First-principles data

formula & space group & case & functional & remark & result \\
\hline
wurtzite InN & P63mc & C substituting for N, 1 in 18 & PBE & - & unit cell dimension a 3.582 angstrom; lattice constant c 5.811 angstrom; average bond length at the dopant site (4 nearest neighbors) 2.188 angstrom; volume change per atom 0.477 % \\
SnTiS$_{2}$Se$_{2}$ & P2/m & two-dimensional crystal, 2-layer stack & optB86b-vdW & - & workfunction 6.06 eV \\
GaAlAsSb & R3m & (11-20) surface, 8.3 Å film & PBE & - & electron affinity χ 4.08 eV \\
ordered Zr$_{0.5}$Ti$_{0.5}$Si$_{2}$ & Amm2 & (010) face, slab thickness = 3.6 Å & RPBE & - & workfunction 4.21 eV \\
marcasite-type RuSb2 & Pnnm & Cu substituting for Ru, 1 in 8 & PBE & - & substitutional energy 1.13 eV \\
Ga$_{3}$AsSb$_{2}$ & I$\bar{4}$m2 & (100) face, slab thickness = 6.3 Å & SCAN & - & workfunction 4.70 eV \\
Y$_{4}$TaSbNb$_{2}$O$_{16}$ & C2 & - & PBEsol & - & atomic volume 12.1 Å³ per atom \\
Ag2AlGaO4 & P2/m & - & WC & - & alloy formation enthalpy from the R$\bar{3}$m parent compounds AgGaO$_{2}$ and AgAlO$_{2}$ 5.976 meV/atom \\
SnSi$_{2}$Ge$_{3}$ & P3m1 & In on the Si site (site 2 of 2), 1/8 substitution & PBEsol & - & substitutional energy 0.32 eV \\
Hf4Co7Ge6 & Im-3m & neutral Co vacancy (4-fold site), 34-atom cell, from the pure elements & LAK & doubtful: it includes the strain energy of another functional's geometry & ΔE$_{f}$ 1.17 eV \\
ordered Sn$_{0.5}$Si$_{0.5}$O$_{2}$ & Cmmm & (010) face, slab thickness = 6.5 Å & PBE & - & IP 7.51 eV \\
NbTi$_{2}$CN$_{2}$ & Imm2 & P on the N site (site 2 of 2), P doping level: 25% & r2SCAN & - & unit cell dimension a 3.145 angstrom; b lattice parameter 4.493 angstrom; lattice constant c 9.531 angstrom; average bond length at the dopant site (6 nearest neighbors) 2.421 angstrom; volume change per atom 10.43 % \\